Simulation summary

gas-phase dissociation ZnCl(acac) → Zn(acac) + Cl, acac: acetylacetonato; B2GP-PLYP-D3(BJ)//ωB97X-D3(BJ) (remark: not checked against measurements); bond dissociation energy at 0 K 4.54 eV
bare (111) face of platinum, reaction Hf(NMe2)4 → C8H23HfN4* + H* (by C-H scission; Hf(NMe2)4 = tetrakis(dimethylamido)hafnium) at a full inhibitor layer of (dimethylamino)trimethylsilane (bound by SiMe3(NMe2) → SiC5H14N* + ½ H2; 1.8 per nm²), at a gas pressure of 10 Pa, in a 1.67 nm² simulation cell; transition-state theory on optB88-vdW//r2SCAN+rVV10 (remark: not checked against measurements; from a constrained structure, not a true saddle; with estimated vibrations); Arrhenius activation energy of the reaction from the adsorbed state (250 °C) 0.71 eV; log10 of the rate constant of the reaction from the adsorbed state in s⁻¹ (250 °C) 2.4; log10 of the reverse rate constant in s⁻¹ (250 °C) 11.5; log10 of the reaction probability per collision (250 °C) -8.7
diamond cubic Si (space group Fd-3m), Ce on Si's site, with the pure elements as reservoirs; HSE06 (remark: not converged with the cell's size; a hybrid suits this metal reservoir poorly; not checked against measurements); formation energy with Fermi level in mid gap 1.80 eV; most stable charge with Fermi level in mid gap 1 e; formation energy with Fermi level at valence band top (charge +1) 1.23 eV; formation energy with Fermi level at valence band top (charge 0) 1.85 eV
the gas-phase dissociative electron attachment e⁻ + acnac → CH3C(O)CHC(CH3)N⁻ + CH3, parent molecule: the neutral radical of the 4-methylamino-3-penten-2-onato ligand; ωB97M-V//ωB97X-D3(BJ) (remark: not checked against measurements); thermochemical threshold energy at 0 K 0.84 eV
the reaction Ru(CH2CHCH2)2(cod)(g) + 28 O3(g) → Ru(s) + 14 CO2(g) + 11 H2(g) + 28 O2(g), cod: 1,5-cyclooctadiene; r2SCAN+rVV10//rev-vdW-DF2 (remark: this method missed its lab check, putting depositions too far uphill); electronic reaction energy -103.78 eV; reaction free energy with each gas at 1 bar (200 °C) -121.10 eV; reaction free energy with each gas at 1 bar (300 °C) -124.40 eV; reaction free energy with each gas at 1 bar (400 °C) -127.66 eV
gaseous InMe2(tBu), name: (tert-butyl)dimethylindium; binary-encounter-Bethe (BEB) theory on Hartree-Fock orbitals with an ωB97M-V threshold (remark: not checked against measurements); total electron-impact ionization cross section at 10 eV 0.473 Å²; total electron-impact ionization cross section at 12 eV 1.18 Å²; total electron-impact ionization cross section at 15 eV 2.91 Å²; total electron-impact ionization cross section at 20 eV 7.60 Å²; total electron-impact ionization cross section at 30 eV 14.3 Å²; total electron-impact ionization cross section at 50 eV 19.9 Å²
cubic AlSb (space group F-43m), manganese replacing aluminum at the intrinsic stacking fault on the (111) plane, net charge -1 e; HSE06 on r2SCAN geometries (remark: not checked against measurements); segregation energy (on the site nearest the fault plane, negative if bound, from the side of the polar fault on which the guest's energy is lower) -0.017 eV; segregation energy (on the lowest site near the fault, negative if bound, from the side of the polar fault on which the guest's energy is lower) -0.018 eV
an extra Zn atom in densified amorphous SiO2, charge +1, Fermi level at mid-gap, mean over cells' lowest sites; DD-PBE0 on r2SCAN geometries (remark: not checked against measurements; the glass is a bond-switching model); solution energy (against a free Zn atom) 0.35 eV
α-cristobalite SiO2(101) with 4.9 Si-H per nm², recoil ejection of SiH from the surface, recoil group: whole SiH, direction: outward normal, Si-O bonds to surface: 3, depth of group's Si below highest atom: 1.35 Å, cell: 1.63 nm², temperature: 0 K; r2SCAN+rVV10 on r2SCAN geometries (remark: not checked against measurements); frozen-atom removal energy (to take neutral SiH far away with every atom frozen) 16.46 eV
the gas-phase reaction In(vinyl)3 → In(vinyl)2 + vinyl; PBE0-D3(BJ); In-C distance to the leaving ligand in the reactant 2.140 Å; total Wiberg-Mayer bond order to the leaving ligand 0.85; relaxed force constant of the bond that breaks 202 N/m; Bader charge on the leaving ligand in the reactant -0.43 e; electronic dissociation energy to unrelaxed fragments 327 kJ/mol
Al on B's site in free-standing monolayer h-BN; rev-vdW-DF2 (remark: such values missed their lab check); transition level above valence band (0/-1) 3.81 eV; transition level relative to the vacuum level (0/-1) -2.16 eV
bare (100) face of TiN, reaction Mo(PhEt)2 → C16H19Mo* + H* (by C-H scission, on the surface's metal atoms; Mo(PhEt)2 = bis(ethylbenzene)molybdenum) at a full inhibitor layer of butylphosphonic acid (bound by BuPO3H2 → PC4H10O3* + ½ H2; 5.6 per nm²), 1.78 nm² supercell; r2SCAN+rVV10 (remark: not checked against measurements; a surface atom is drawn up, over an unknown barrier; from a constrained structure, not a true saddle; its electronic state is in doubt); transition-state energy (relative to the separated reactants) 8.10 eV; activation barrier (from the adsorbed state) 8.61 eV; shift of the transition-state energy by the inhibitor (inhibited less uninhibited surface, each at its best site) 8.16 eV